Calculated properties

zinc-blende ZnSe, vacancy–vacancy defect pair (v_Se–v_Se), charge +2, atom: Zn with 2 Zn at 2.57 to 3.28 Å and 2 Se at 2.58 to 2.75 Å, part of the defect by r²SCAN => ground-state q_Bader(Zn) 0.32 e, defect-induced change in the Bader charge on zinc -0.48 e